Computed values

According to DFT (PBE), monoclinic TiPtPd2Si4 (titanium platinum palladium silicide) [#6] (remark: doubtful: it relaxed to a cell whose proportions differ from the given one's by over 8%; without LO-TO splitting) has a highest Γ-point phonon frequency of 384 1/cm.